Calculated properties

r2SCAN+U+rVV10 run on MoSeF7 in P-3m1 finished: volume = 15.8 Å³ per atom
r2SCAN+rVV10 run on CoAg4S3 in #14 finished: volume = 17.3 Å³ per atom